Calculated properties

Crystal  Space group  System  Method  Remark  Result  observed
Mn2Sb2Te5  P-3m1  ferromagnetic (10-11) sheets with alternating magnetization  rev-vdW-DF2  -  maximum local spin moment 4.072 μ_B; energy referenced to the solution from a ferromagnetic initial guess -47.87 meV per Mn atom  -
Sn2Mo2S7Se  P3m1  -  rev-vdW-DF2  -  formation energy per atom -0.50 eV/atom  -
A-type Y2O3  P-3m1  at 5 GPa  GLLB-SC  -  average electron effective mass 0.91 m_0  -
ordered Ge0.5Si0.5O2  I-4  (001) biaxial strain, ε = +2.25%  PET-MAD-S 1.6 (machine-learned potential)  -  volume 15.8 Å³ per atom  -
CdS  P63/mmc  +2% uniaxial strain along [11-20]  HSE06@PBE  -  computed Eg 1.58 eV  unstrained CdS (wurtzite, P63mc): band gap = 2.41 eV (direct)
CaNi5  P6/mmm  -  DFT (PBEsol)  -  average DOS within approximately ±0.2 eV of the Fermi level 1.222 states/eV per atom; DOS spin polarization near EF -48.73 %; maximum local spin moment 0.476 μ_B  -
tetragonal PbTiO3  P4mm  -  HSE06 hybrid DFT  -  computed Eg 3.22 eV  -
LuAl2GaO6  R3  -  DFT-LDA  doubtful: it includes the strain energy of another functional's geometry  formation energy per atom -3.15 eV/atom  -